cluster of 2 Cu atoms on TiN(111) where the next N layer is replaced in full by NH, non-reacted adsorption configuration; DFT (PBEsol) (remark: the same calculation in r2SCAN+rVV10 missed its lab check; an idealized termination); energy of the heaped or upright form less the flat-lying form: 0.44 eV